Computed values

With MS0, we obtain for tetragonal InAu5Ca4 in P4/mmm a N(E) within ~0.2 eV of EF of 0.524 states/eV per atom.
Calculations on triclinic CaSb2F12 in P-1 with HISS+SOC yield a calculated Eg (direct) of 8.723 eV.
Calculations on C substituting for P in BaIrP in P213 (1 in 16) with r2SCAN yield a N(E) within ~0.4 eV of EF of 0.339 states/eV per atom.
Calculations on rhombohedral ordered Cd0.25Zn0.75Se0.5Te0.5(11-20) in R3m (10.5 Å slab) with vdW-DF3-opt1 yield an ionization potential (IP) of 5.53 eV.
Calculations on tetragonal Ga5CoRh4(1 1 0) in P4/mmm (8.4 Å slab) with r2SCAN yield a calculated band gap of 0.00 eV.
Calculations on triclinic Pt5NiPd2Fe2 in P1 with EAM (force field) yield a K0 of 242 GPa.
With LDA, we obtain for a neutral Ga vacancy (6-fold site) in Ba4Ga2O in P21/m (28-atom cell, from the pure elements) (remark: doubtful: it includes the strain energy of another functional's geometry) an E_f of 1.42 eV.
Calculations on the (100) surface of MgHg4SeTe4 in Imm2 (4.6 Å film) with HSE06 yield an E_vac − E_CBM of 3.48 eV.
Calculations on a neutral C interstitial in ThAsS in P4/nmm (24-atom cell) with LDA yield a N(E) within ~0.4 eV of EF of 0.284 states/eV per atom.
With PET-OMat-S (machine-learned potential), we obtain for a neutral Ta-site vacancy (VTa) in tetragonal Mo5Ta2Ti in I4/mmm (32-atom cell, chemical potentials of the pure elements) an E_f of 4.28 eV.
Calculations on orthorhombic Zn2Pd5Si(1 0 0) in Pbam (8.1 Å slab) with r²SCAN+D3(BJ) yield a N(E) within ~0.2 eV of EF of 0.367 states/eV per atom.
With MACE-MPA-0 (machine-learned potential), we obtain for orthorhombic AlNiO4 in Pmmm a highest Γ-point phonon frequency of the simulation cell of 602.1 cm^-1.